1. WMoSe3S in P3m1: r2SCAN+rVV10 electron effective mass 0.62 m_0